Simulation summary

ZnMgO<sub>2</sub> in Pmn2<sub>1</sub>, (001) biaxial strain, ε = +1% / PBE / computed band gap 1.9 eV [lab value: Mg0.5Zn0.5O (alloy): band gap 4.5 eV (film)]